Computed values

Zr2TaB6 (space group P6/mmm) by r²SCAN -> reflectance at a wavelength of 450 nm 47 %, reflectance at a wavelength of 550 nm 46 %, reflectance at a wavelength of 633 nm 50 %, reflectance at a wavelength of 650 nm 50 %